First-principles data

Within AM05, the point defect Cd_{i}^0 in Mg2CdZn3S6 in #8 (supercell size: 24 atoms, reference: pure elements) is found to have a formation energy of 2.86 eV.
A neutral F interstitial in VF3 in Pm-3m (32-atom cell, F-rich) was studied in DFT (r2SCAN) (remark: doubtful), where its formation energy equals -0.13 eV.
Within DFT-PBEsol, a neutral Nb-on-Ga antisite in GaNbO4 in I41md (36-atom cell, from the pure elements) is found to have a formation energy of -1.63 eV.
The point defect V_{Te}^0 in Ti2SbTe2 in #166 (supercell size: 35 atoms, reference: pure elements) was studied in r2SCAN+D3(BJ), where its formation energy equals 2.82 eV.
Within DFT (LDA), the point defect V_{Se}^0 (site 3 of 3) in Mo2SSe3 in #25 (supercell size: 48 atoms, reference: pure elements) (remark: doubtful: it includes the strain energy of another functional's geometry) is found to have a formation energy of 3.00 eV.
The point defect V_{Sb}^0 (site 1 of 7) in In6AlSb7 in #1 (supercell size: 28 atoms, reference: pure elements) was studied in DFT (r2SCAN), where its formation energy equals 2.82 eV.
The point defect In_{i}^0 in Zr2InS4 in #10 (supercell size: 28 atoms, reference: pure elements) was studied in MS1 (remark: doubtful: it includes the strain energy of another functional's geometry), where its formation energy equals 0.46 eV.
Within r2SCAN+SOC, the point defect Sn_{Ta}^0 (site 2 of 2) in Ta3Sn in #123 (32-atom host supercell, Ta-rich regime) is found to have a formation energy of 1.05 eV.
Within DFT (LDA), the point defect V_{In}^0 (site 2 of 4) in In4Ga4Se7Te in #1 (supercell size: 32 atoms, reference: pure elements) (remark: doubtful: it includes the strain energy of another functional's geometry) is found to have a formation energy of 2.90 eV.
The point defect V_{Na}^0 (site 3 of 3) in Na5H4F in #166 (supercell size: 30 atoms, reference: pure elements) was studied in MACE-MPA-0 (machine-learned potential), where its formation energy equals 1.14 eV.
Within rMS-RPBEl, a neutral Ga vacancy (site 4 of 6) in Ga6Al2NP7 in Pm (32-atom cell, from the pure elements) (remark: doubtful: it includes the strain energy of another functional's geometry) is found to have a formation energy of 4.41 eV.
The point defect V_{Rb}^0 (next to 4 S and 2 Se) in Rb3TaS2Se2 in #42 (supercell size: 32 atoms, reference: pure elements) was studied in PET-OMat-S (machine-learned potential), where its formation energy equals 2.44 eV.
The point defect V_{Mo}^0 in WTiMo2Se8 in #44 (supercell size: 24 atoms, reference: pure elements) was studied in MACE-MPA-0 (machine-learned potential) (remark: doubtful: it includes the strain energy of another functional's geometry), where its formation energy equals 3.95 eV.
Within N12, the point defect Cu_{i}^0 in VSbO5 in #15 (supercell size: 28 atoms, reference: pure elements) (remark: doubtful: it includes the strain energy of another functional's geometry) is found to have a formation energy of 0.27 eV.
The point defect S_{Se}^0 (site 4 of 7) in Sn2Ge2SSe7 in #156 (supercell size: 36 atoms, reference: pure elements) was studied in DFT (LDA) (remark: doubtful: it includes the strain energy of another functional's geometry), where its formation energy equals -0.45 eV.
The point defect V_{C}^0 in Y8CN3 in #166 (supercell size: 48 atoms, reference: pure elements) was studied in hybrid DFT (HSE06) (remark: doubtful: it includes the strain energy of another functional's geometry), where its formation energy equals 2.31 eV.
Within r2SCAN+D3(BJ), the point defect Th_{i}^0 in Ba2ThCu2Se5 in #12 (supercell size: 30 atoms, reference: pure elements) is found to have a formation energy of 3.77 eV.
A neutral P interstitial in In5GaP6 in C222 (24-atom cell, from the pure elements) was studied in hybrid DFT (HSE06) (remark: doubtful: it includes the strain energy of another functional's geometry), where its formation energy equals 3.72 eV.
A neutral Mn vacancy in Rb2MnF5 in P4/mmm (32-atom cell, from the pure elements) was studied in hybrid DFT (HSE06) (remark: doubtful: it includes the strain energy of another functional's geometry), where its formation energy equals 10.59 eV.
Within PET-OMAD-S (machine-learned potential), a neutral As vacancy in Sc3As2Te in P63/mmc (48-atom cell, from the pure elements) is found to have a formation energy of 3.91 eV.
Within DFT (r2SCAN), the point defect Zn_{Mg}^0 in MgZn5S5Se in #156 (supercell size: 48 atoms, reference: pure elements) is found to have a formation energy of 1.28 eV.
A neutral Si vacancy (site 3 of 5) in SnSi7Ge8 in Pmm2 (32-atom cell, from the pure elements) was studied in DFT-PBEsol, where its formation energy equals 2.18 eV.
The point defect V_{Sr}^0 (site 1 of 2) in Sr3NbFe2O9 in #164 (supercell size: 45 atoms, reference: pure elements) was studied in DFT (r2SCAN), where its formation energy equals 7.36 eV.
Within hybrid DFT (HSE06), the point defect V_{Cs}^0 in Cs2TcCl4I2 in #139 (supercell size: 36 atoms, reference: pure elements) (remark: doubtful: it includes the strain energy of another functional's geometry) is found to have a formation energy of 4.05 eV.